Computed values

At the one-shot HSE06 on r2SCAN+rVV10 orbitals and geometries level, an isolated slab with 6 metal-atom layers built from bulk P21/c Hf0.5Zr0.5O2 in the (-111) orientation (Hf and Zr in alternate planes, bare, 1 Ca on Hf sites and 1 O vacancy per 44 Å² cell, dopants in the second cation layer) (remark: not checked against measurements; includes a move of the O vacancy to the surface; the k-mesh can miss a band edge) shows an IP (surface near the dopants) of 6.84 eV, a VBM depth below the far-side vacuum level of 7.58 eV, an electron affinity (E_vac − E_C), near-dopant face of 1.84 eV, an electron affinity of the far surface of 2.58 eV and a computed E_gap (counting any surface states) of 5.00 eV.

According to r2SCAN+rVV10, a V_S carrying 2 extra F atoms near the amorphous HfO2/single-layer MoS2 interface (at a depth of 1.5 Å in single-layer MoS2 from interface 1) (remark: one site in one model; a nearby site is lower; a lower state of another sort isn't counted; a broken-symmetry spin state; not checked against measurements) has a passivation energy gain relative to 2 free F atoms (positive = bound), for charge -1 both with and without the added atoms of 9.13 eV and a binding energy (positive if bound) relative to 2 free F atoms (Fermi level at the CBM of monolayer MoS2) of 9.13 eV.

According to HSE06 hybrid DFT, germanium at the arsenic position (Ge_As) in Al3InAs4 (P-43m, no. 215) (alloy with an ordered atomic arrangement) (remark: not converged with the cell's size; a charge may not be stable; not checked against measurements) has a (+/0) level relative to the valence band maximum of 0.01 eV and a donor ionization energy (+/0) of 2.14 eV.

According to PBEsol on HSE06 geometries, a lanthanum–vacancy defect pair (La_Zr–Va_O) in monoclinic ZrO2 (charge 0, spin 1/2, on the O site with 3 Zr at a mean 2.09 Å, about C1 symmetry, nucleus: Zr with 7 O at 2.04 to 2.29 Å, 3.46 Å from the atom with the most spin) (remark: not checked against measurements) has a ⁹¹Zr nuclear quadrupole coupling constant (NQCC) of -21.9 MHz.

According to LAK on r2SCAN geometries, a Zn atom (bonded to 4 O; 3.77 Å from the defect) at an O vacancy holding two H (charge +2; as one H on metal and a hydroxyl; the missing O was bonded to 4 Zn; nearest metals Zn at 1.9 Å, Zn at 1.9 Å, Zn at 2.1 Å, Zn at 3.2 Å and Zn at 3.4 Å) in amorphous In-Zn-O with In:Zn = 1:3 (remark: such values missed their lab check; a learned potential made the glass; the sign means little, as η is near 1) has a ⁶⁷Zn NMR quadrupolar coupling parameter C_Q of -10.3 MHz.

At the PBEsol ΔSCF on r2SCAN geometries level, Mg on Ga's site next to interstitial H in zinc-blende GaP (F-43m) (charge 0, atom: Mg with 1 H at 1.94 Å and 3 P at 2.39 to 2.42 Å, part of the defect) (remark: such values missed their lab check, which had only other elements; one k-point can split like atoms by about 0.3 eV; the frozen core may make Mg's shifts 10 to 20% too large) shows a Mg 2p core-level binding energy shift relative to substitutional Mg on the Ga site in charge state -1 of 0.90 eV.

At the PBEsol on r2SCAN geometries level, an extra Sn atom in amorphous Ni50Ta50 (relaxed from the largest voids, mean over sites) (remark: not checked against measurements; a learned potential made the glass) shows an E_sol (ref. bulk Sn) of 0.73 eV.

According to HSE06 hybrid DFT, manganese at the lanthanum position (Mn_La) in A-type La2O3 (charge 0, spin 2, about C1 symmetry, nucleus: La with 7 O at 2.34 to 2.98 Å, 3.91 Å from the atom with the most spin) has a spin density integrated over the atom's Voronoi cell of 0.003 electrons and a d-orbital spin population in the atom's PAW sphere of 0.001 electrons.

At the HSE06 hybrid DFT level, a fluorine–gallium defect pair (F_O–Ga_Sn) in tetragonal rutile SnO2 (charge +1, spin 1/2, about Cs symmetry, nucleus: F with 2 Sn at 2.14 to 2.15 Å and 1 Ga at 2.36 Å, part of the defect, 3.17 Å from the atom with the most spin) shows a spin density integrated over the atom's Voronoi cell of -0.001 electrons and a p-projected spin magnetization within the atom's PAW sphere of -0.001 electrons.

According to r2SCAN meta-GGA, Cd on Si's site at the 90° Shockley partial in Si (Fd-3m, no. 227) (Burgers vector 1/6⟨112⟩, line along ⟨110⟩, glide plane (111), core structure: glide set, with the single-period reconstruction, one defect per 15.4 Å of line) has a shortest interatomic distance to Cd at the core in charge state 0 of 2.51 Å, a Löwdin atomic charge of Cd at the dislocation core (defect charge state 0) of 1.27 e, a distance of the lowest-energy site from the dislocation core centre, charge state 0 of 1.3 Å and an excess Voronoi cell volume in the defect-free core at its preferred segregation site (charge state 0) of -1.2 %.

At the rev-vdW-DF2 level, COOH adsorbed on Rh(211) precovered with 5.6 Cl per nm² (1.07 nm² cell) (remark: the layer rearranges into a higher form than its reference, and a lower one may exist) shows a shortest O–Rh bond length between adsorbate and surface of 2.15 Å, a shortest C–Rh bond length between adsorbate and surface of 1.98 Å, a longest O–C bond in the adsorbed species of 1.32 Å and a r(O–H) within the adsorbate of 0.98 Å.

At the optB88-vdW//rev-vdW-DF2 level, the reaction Hf(cyclo[CCHCHCHCH])CpCl2* → HfCpCl2* + cyclo[CCHCHCHCH]* on Hf/N-terminated HfN(100) (remark: the same calculation in rev-vdW-DF2 missed its lab check; the saddle is mainly another motion than the bond's breaking) shows a barrier height from the adsorbed reactant to the transition state of 1.24 eV.

According to PBEsol ΔSCF on r2SCAN geometries, Zr on Si's site next to interstitial Cu in α-quartz SiO2 (P3221) (charge +1, atom: O with 1 Si at 1.63 Å, 1 Zr at 2.00 Å and 1 Cu at 2.04 Å, 2.0 Å from the defect) (remark: such values missed their lab check) has an E_B(O 1s) − E_B(O 1s, perfect crystal) of 0.55 eV.

At the LC-ωPBE-D3(BJ)/SMD//B3LYP-D4 level, the SiH(SiH3)2-SiH3 + HO2⁻ reaction in water (Si–Si bond oxidation, silicon cluster model) (1 further explicit water, etchant at 1 mol/L, multistep oxidation) (remark: this method missed its lab check; the change with temperature is unreliable; with so few waters the barrier may be far off) shows a log₁₀(k_TST/s⁻¹) per bond (80 °C, [etchant] = 1 M) of 3.8.

At the r2SCAN+rVV10 level, the band of the antisymmetric C-H stretch of CH3 bonded to O (4 modes per cell) at the reacting site after the step N-H* + Si(nPr)(OMe)3 → N-Si(nPr)(OMe)2* + MeOH on β-Si3N4(0001) surface terminated with 6.0 NH2 and 6.0 NH per nm² (1.5 nm² surface cell) (remark: such values missed their lab check in r2SCAN+rVV10; the product may have lower forms) shows a lowest harmonic frequency in the band of 3047 cm⁻¹, an ω_harm (highest mode of the band) of 3076 cm⁻¹, a band position in the harmonic approximation with the electric vector perpendicular to the surface of 3073 cm⁻¹ and a harmonic frequency for in-plane polarization of 3060 cm⁻¹.

At the HSE06 on r2SCAN geometries level, an O atom (bonded to 1 In and 2 Ga at 1.83 to 2.10 Å) in amorphous In-Ga-Zn-O (In:Ga:Zn = 3:2:1) (quenched, defect-free, sample ID 4) (remark: such values missed their lab check; a learned potential made the glass) shows a ¹⁷O quadrupolar coupling constant C_Q of 5.03 MHz.

According to DD-PBE0 on HSE06 geometries, a scandium–zirconium defect pair (Sc_Hf–Zr_Hf) in ferroelectric orthorhombic HfO2 (charge 0, spin 1/2, about C1 symmetry, nucleus: O with 1 Sc at 2.16 Å and 2 Hf at 2.24 to 2.25 Å, with the most spin) (remark: the electron may be partly the host's own) has an isotropic ¹⁷O HFCC of -43.9 MHz, a uniaxial hyperfine constant b of the oxygen-17 nucleus (A∥ = a + 2b) of -120 MHz, a ¹⁷O quadrupolar coupling constant C_Q of -13.7 MHz and a spin density integrated over the atom's Voronoi cell of 0.801 electrons.

According to RPBE//r2SCAN+rVV10, a neutral B atom on Ga's site in unpassivated clean GaP(110) surface (1.25 nm² supercell) (remark: r2SCAN+rVV10 missed its lab check) has an E_seg(6→surface), negative = favourable of -0.06 eV, a 6th-to-2nd-layer segregation energy, negative when segregation is favoured of -0.09 eV, an E_seg(6→3), negative = favourable of -0.08 eV and an energy change on moving the atom from the sixth to the fourth layer of -0.02 eV.

At the r2SCAN meta-GGA level, one excess Zn atom in hydrogenated a-Si with 10% H (0 charge state, average over supercells) (remark: a learned potential made the glass) shows a total magnetic moment in the initial state of migration of 0.0 μB, a Zn nearest-neighbor distance before migration of 2.26 Å and a distortion energy of the amorphous matrix in the initial state of migration of 1.17 eV.

According to r2SCAN meta-GGA, cadmium at the titanium position (Cd_Ti) in tetragonal TiSrO3 (I4/mcm, no. 140) (in the q = -2 charge state) (remark: such values missed their lab check) has a mean initial-state O 1s binding energy shift of 6 atoms at 2.2 Å from the defect centre, relative to the pristine crystal of -0.17 eV.

According to r2SCAN+rVV10, ZrO2 (polar orthorhombic, Pca2_1) co-doped with Y on 3.12% and Gd on 3.12% of cation sites, with charge-compensating vacancies on 1.56% of the O sublattice (cell and ions relaxed to zero stress, single Zr30YGdO63 SQS cell, single-domain state, 1 along the long axis, 3 along P measured from the fluorite phase) (remark: not checked against measurements) has an elastic tensor component C11 of 356 GPa, an elastic tensor component C22 of 370 GPa, an elastic tensor component C33 of 364 GPa, an elastic tensor component C23 of 122 GPa, an elastic tensor component C13 of 111 GPa and an elastic tensor component C12 of 143 GPa.

At the r2SCAN meta-GGA level, V_Ga near the Al2SiO5/(0001)-oriented GaN interface (at a depth of 3.5 Å in GaN, measured from interface 1 between its Ga face (0001) and Al2SiO5) (remark: one site in one model; a metastable level in HSE06; includes a wider rearrangement of the stack; the same calculation in HSE06 missed its lab check) shows a (+1/0) charge transition level above the VBM of GaN of 1.28 eV.

According to PBEsol ΔSCF on r2SCAN+rVV10 geometries, a C atom (bonded to 3 H and C; C-C 1.50 Å; one of 2 alike) of intact adsorbed (3-aminopropyl)triethoxysilane on pristine ruthenium (0001) substrate (adsorbed at a surface density of 0.63 × 10¹⁴ per cm²) (remark: not checked against measurements) has a core-level C 1s binding-energy shift (relative to C bonded to 3 H and C in gaseous APTES, after adding the adsorbate-free surface's work function) of -0.22 eV.

According to DD-PBE0 on r2SCAN geometries, an excess Sr atom in a SiC:H dielectric with 42% H (q = +2, E_F = E_g/2 above the VBM, average of the lowest-energy sites of all cells) (remark: not checked against measurements; the glass is a bond-switching model) has an incorporation energy relative to an isolated Sr atom of -0.71 eV.

According to r2SCAN+rVV10, the band of the symmetric C-H stretch of CH3 bonded to C (3 modes per cell) at the reacting site before the step O-H* + O-SiH2(NHtBu)* → (O)2SiH2* + tBuNH2 (earlier: SiH2(NHtBu)2 binds at O-H and loses NHtBu as tBuNH2) on InGaZnO4 (amorphous, surface OH: 6.9 nm⁻²) (1.2 nm² surface cell) (remark: such values missed their lab check in r2SCAN+rVV10; one small patch, and a learned potential made the glass) has an intensity-weighted band centre (harmonic) of 2993 cm⁻¹, an anharmonic wavenumber estimated from a Morse potential of 2863 cm⁻¹ and a harmonic frequency of the deuterated isotopologue (D replacing H) of 2151 cm⁻¹.

At the ωB97M-V/SMD//B3LYP-D4 with no outer waters level, aqueous [Co(C2H7O7P2)(H2O)4]²⁺ (octahedral, singlet, ligand bound by 2 phosphoryl O, protonated at alcohol O and phosphoryl O ×3; ligand, in any protonation state: 1-hydroxyethane-1,1-diphosphonate) shows a HOMO energy of -10.735 eV, an energy of the lowest unoccupied molecular orbital (which may be diffuse) of -1.255 eV, a gas-to-solution transfer energy (continuum solvent model) of -883.8 kJ mol⁻¹ and a μ (center-of-mass origin) of 13.55 D.

At the RPBE//rev-vdW-DF2 level, the reaction Ti(CH3CH(CH3)O)4(g) + 3 Al(CH3)3(g) → Al3Ti(s) + 4 CH3CHCH2(g) + 5/3 CH3CCH(g) + 4 CO(g) + 73/6 H2(g) (remark: this method missed its lab check, putting depositions too far uphill) shows a ΔE_rxn (electronic) of 16.66 eV, a reaction Gibbs energy at 200 °C with all gaseous species at partial pressures of 1 bar of 3.23 eV, a reaction Gibbs energy at 300 °C with all gaseous species at partial pressures of 1 bar of 0.98 eV and a reaction Gibbs energy at 400 °C with all gaseous species at partial pressures of 1 bar of -1.27 eV.

At the r2SCAN meta-GGA level, tantalum at the tungsten position (Ta_W) in W2C (P-31m, no. 162) (remark: not checked against measurements) shows a dissolution energy of Ta with elemental bulk Ta and W as reference states of -1.18 eV.

At the optB88-vdW//rev-vdW-DF2 level, CH2CHCH2 on the Al-terminated (100) surface of NiAl (remark: the same calculation in rev-vdW-DF2 missed its lab check) shows a formation energy referenced to gas-phase CH4 and H2 of 1.21 eV.

At the r2SCAN meta-GGA level, a Ga atom (bonded to 4 O; 3.61 Å from the defect) at an O vacancy (charge 0; the missing O was bonded to 2 In and 1 Ga; nearest metals In at 1.6 Å, Ga at 1.8 Å, In at 2.7 Å, Ga at 3.0 Å and Ga at 3.3 Å) in amorphous In-Ga-O with In:Ga = 1:2 (remark: such values missed their lab check; a learned potential made the glass) shows a gallium-71 quadrupolar coupling C_Q of 19.7 MHz and an electric field gradient asymmetry parameter of 0.71.

At the G0W0 from r2SCAN + r2SCAN relaxation energies level, lead at the niobium position (Pb_Nb) in ferroelectric NbLiO3 (R3c, no. 161) (remark: spin-orbit coupling matters here, and is left out; the host's gap is unsure; not converged with the cell's size; not checked against measurements) shows a (-/3-) level relative to the valence band maximum of 3.63 eV.

According to ωB97X-D3(BJ), gas-phase Ir(Me-amd)(CO)2 + O -> Ir(CH3NC(CH3)NCH2)(CO)2 + OH (Me-amd: N,N'-dimethylacetamidinate) has an internuclear separation of the reacting C–H bond in the first reactant of 1.10 Å, a Mayer bond order of the first reactant's reacting carbon–hydrogen bond of 0.95, a Hirshfeld charge q_Ir in reactant 1 of 0.06 e and a C Hirshfeld charge (reaction site, first reactant) of -0.07 e.